First-principles data

Q: What does PBEsol give for La₂NiO₄ in Fmmm?
A: The lattice parameter a is 5.541 Å, the b is 5.540 Å, the cell length c is 12.64 Å, the calculated density is 6.855 g cm⁻³, the average distance from each atom to its closest neighbor is 2.179 Å and the average distance between Ni and its 4 nearest neighbours is 1.959 Å.
Experiment gives it a density of 7.02 g/cm³ (powder, 298 K, from literature cell parameters, X-ray density).